| Crystal | Method | Remark | Thermochemical threshold energy at 0 K [eV] |
|---|---|---|---|
| gas-phase dissociative electron attachment e⁻ + SiCl2(OiPr) → SiCl(OiPr)⁻ + Cl | PBE0-D3(BJ)//ωB97X-D3(BJ) | not checked against measurements | 2.31 |